DFT results

Within r²SCAN+rVV10, CdBi2 (I4122) is found to have an E_form of 0.07 eV/atom. Within r²SCAN+rVV10, C4H4BrN2O3Rb (P21/c) is found to have an E_form of -0.79 eV/atom. Within r2SCAN, LaFe2As2 (I4/mmm) is found to have an E_form of -0.72 eV/atom. Ag3Al2Mg (P4/mmm) was studied in r2SCAN, where its E_form equals -0.06 eV/atom.